Within r²SCAN, CuGe7V8O32 (Cm, no. 8) is found to have a maximum atomic magnetic moment μ_max of 0.81 μB, a magnetization of 0.00 T and an E(lowest non-FM order) − E(FM) of -14 meV per magnetic atom.